First-principles data

Crystal & Space group & Method & Wavelength (dip in reflectance) [nm] & Reflectance (dip in reflectance) [%] \\
\hline
Fe2VAl & P4/mmm & r²SCAN & 480 & 57 \\
rhombohedral Sc$_2$Ni$_3$Ge & R$\bar{3}$m & r²SCAN & 430 & 43 \\
rhombohedral Ca$_4$Ag$_2$Ge & R$\bar{3}$m & r²SCAN & 690 & 58 \\
tetragonal ordered RuGa$_{0.2}$Al$_{0.8}$ & P4/mmm & r²SCAN & 550 & 22 \\
Ni2SbTe & P-6m2 & r²SCAN & 440 & 36 \\
tetragonal ordered SrPd$_2$Sb$_{1.5}$P$_{0.5}$ & P$\bar{4}$m2 & r²SCAN & 420 & 22 \\
rhombohedral Ni$_3$CuSi$_6$ & R$\bar{3}$m & r²SCAN & 440 & 46 \\
trigonal LaY$_2$Se$_3$ & P$\bar{3}$m1 & r2SCAN+rVV10 & 390 & 7 \\
hexagonal Ba$_2$AuGe$_3$ & P$\bar{6}$m2 & r²SCAN & 500 & 32 \\
SrCa3Mg3 & Cmmm & r²SCAN & 420 & 51 \\
hexagonal LuRhSn & P$\bar{6}$2m & r²SCAN & 650 & 41 \\
tetragonal LaPt$_3$Ge & I4mm & r²SCAN & 650 & 48 \\